According to DFT-PBE, Ti4As3 (I-43d) has a volume of 16.2 Å³/atom.